Simulation summary

| Crystal | System | Functional | Remark | Apparent activation energy relative to the separated reactants [eV] | Activation barrier from the adsorbed state [eV] |
|---|---|---|---|---|---|
| a-SiO2 with a surface OH coverage of 4.1 per nm² | reaction O-H* + Hf(NMe2)4 → O-Hf(NMe2)3* + HNMe2 (Hf(NMe2)4 = tetrakis(dimethylamido)hafnium) at a full inhibitor layer of CF3COOH (bound by CF3COOH + OH* → C2O2F3* + H2O; 3.4 per nm²), less one molecule per cell,, 1.45 nm² supercell | r²SCAN+rVV10 | not checked against measurements; from a constrained structure, not a true saddle; one patch of a glass that a learned potential made; the slab has a lower form | -0.41 | 0.29 |